DFT results

ωB97M-V//ωB97X-D3(BJ) gives the gas-phase oxidative addition of SiHCl3 to Pt(CH3)2 to form PtH(SiCl3)(CH3)2 (remark: this method missed its lab check on activation energies) a transition-state enthalpy at 298 K (relative to the separated reactants, singlet path, step 2 of 2) of -98.6 kJ/mol.